First-principles data

a-InGaZnO (In:Ga:Zn = 3:1:1), Ga atom (bonded to 4 O; 3.25 Å from the defect) at an O vacancy holding one H (charge +1; as H on metal; the missing O was bonded to 3 In; nearest metals In at 2.0 Å, In at 2.1 Å, In at 2.3 Å, Zn at 2.8 Å and Ga at 3.3 Å) | r2SCAN (remark: such values missed their lab check; a learned potential made the glass; includes a lasting rearrangement of the glass) | ⁷¹Ga quadrupole coupling constant (C_Q) -17.5 MHz | EFG tensor asymmetry 0.88
clean W(110) + 4.7 F/nm², recoil ejection of F from the surface, kick along the outward normal to the F atom, which has 3 F-W bonds to the surface and lies 0.12 Å below the highest atom, 0.85 nm² cell at 0 K | r2SCAN | ⟨d(F-W)⟩ to the surface before the kick 2.27 Å | q(F) of the kicked atom (Bader partitioning, before recoil) -0.71 e | average net atomic charge (Bader) per W atom bonded to it before the recoil is applied 0.24 e
a-ZrO2 on a-Al2O3, Al atom (bonded to 4 O at 1.72 to 1.77 Å; 2.0 Å from the defect's centre; 1.1 Å into the amorphous Al2O3 from the interface) at an O vacancy (charge +2; 0.5 Å into the amorphous Al2O3 from the interface) in a stack | PBEsol ΔSCF on HSE06 geometries (remark: atoms' shifts narrowly missed their lab check; one small model of the interface; includes a wider rearrangement of the stack; the frozen core made Al's shifts 12% off in test molecules) | ΔBE(Al 2p) vs. the interior mean of defect-free amorphous Al2O3 -0.04 eV | initial-state (IS) core-level shift ΔE_IS of Al 2p, with the mean binding energy inside the defect-free amorphous Al2O3 taken as zero 0.22 eV | final-state contribution to the Al 2p core-level shift relative to the mean line inside defect-free amorphous Al2O3 -0.26 eV
gas-phase ligand exchange TaH3Cp2 + SiH2Cl2 → TaH2Cp2Cl + SiH3Cl | PW6B95-D3(BJ)//ωB97X-D3(BJ) (remark: not checked against measurements) | ΔH of reaction at 298 K 5.0 kJ/mol
gas-phase dissociative electron attachment e⁻ + Se(NEt2)(OH) → Se(OH) + NEt2⁻ | ωB97M-V//ωB97X-D3(BJ) (remark: not checked against measurements) | thermodynamic energy threshold E_thr at 0 K 1.52 eV
Ge(100)-(2×1), with one H on each dimer atom, C atom (in C2H6Al; bonded to 3 H and Al; one of 2 alike) of the adsorbed product of the step Ge-H* + AlMe3 → Ge-AlMe2* + CH4, coverage 0.78 per nm² | PBEsol ΔSCF on r2SCAN+rVV10 geometries (remark: its lab check passed, but had no case like this; the product may have lower forms) | C 1s core ionization energy (relative to the vacuum level of the surface with no adsorbate, calibrated using one experimental peak) 288.58 eV
amorphous ternary oxide containing indium and gallium in a mole ratio of 1 to 1, O atom (bonded to 2 In and 1 Ga; 2.70 Å from the defect) at an O vacancy (charge 0; the missing O was bonded to 3 In and 1 Ga; nearest metals Ga at 1.6 Å, In at 2.1 Å, In at 2.6 Å, In at 2.6 Å and Ga at 3.6 Å) | LAK on r2SCAN geometries (remark: such values missed their lab check; a learned potential made the glass) | ¹⁷O quadrupolar coupling constant C_Q 4.84 MHz
niobium carbide (NbC) in Fm-3m, no. 225, N interstitial (N_i), another low site, N takes a site of C and pushes that atom out, N next to 6 Nb and 1 C, host C displaced off the lattice sites, 0.21 Å from the nearest ideal C site | r2SCAN (remark: rough, from a coarse k-mesh) | relaxation volume ΔV_rel 8.0 Å3